tetragonal Li₂InBS₄ [No. 82]
functional: r2SCAN
calculated smallest direct gap: 3.552 eV

cubic RbBaRhF₆ [No. 216]
functional: RS-DDH
calculated smallest direct gap: 6.932 eV